First-principles data

MnAl2Ge (P63/mmc, no. 194); r²SCAN-L (remark: doubtful: it includes the strain energy of another functional's geometry); formation energy per atom: -0.10 eV/atom
Tl2PdF3Br (Amm2, no. 38); rMGGAC; electron effective mass: 1.08 m_0